DFT results

compound	functional	remark	thermochemical threshold at 0 K [eV]
dissociation of gas-phase AlH(NH$_3$) on electron capture into neutral H and a loose fragment complex of overall formula Al(NH$_3$)⁻	CCSD(T)//ωB97X-D3(BJ)	not checked against measurements	2.95
gas-phase electron-impact dissociative ionization e + WCl$_5$ → WCl$_4$⁺ + Cl + 2e	CCSD(T)//ωB97X-D3(BJ)	not checked against measurements	10.86